Q: What does r²SCAN+rVV10 give for an unsupported 8-cation-layer HfO$_2$ (112) slab cleaved from the tetragonal P42/nmc phase (indices based on a 3.6 × 3.6 × 5.2 Å unit cell, -3% in-plane biaxial strain, no adsorbates) (remark: not checked against measurements; it may have no barrier to the lower form; only metastable; the k-mesh can miss a band edge)?
A: The electron affinity (from the bulk band edge, mean of both faces) is 2.10 eV.

Task: estimate the r²SCAN+rVV10 result for a free-standing (100) film of 6 cation layers cut from monoclinic (P21/c) ZrO2 (with 2 × (O added as a peroxide) on each face per 28 Å² cell) (remark: not checked against measurements; the k-mesh can miss a band edge).
Answer: electron affinity (from the bulk band edge, mean of both faces) 4.98 eV

Q: What does HSE06 on r²SCAN+rVV10 geometries give for a vacuum-separated Hf$_{0.5}$Zr$_{0.5}$O$_2$ (010) slab containing 6 cation planes and constructed from the non-centrosymmetric orthorhombic structure (space group Pca2_1) (polarization along c, alternating Hf and Zr planes, 2 O replaced by NH per 27 Å² cell on each surface) (remark: not checked against measurements; sensitive to the arrangement of H; the k-mesh can miss a band edge)?
A: The electron affinity (from the bulk band edge, mean of both faces) is 1.19 eV.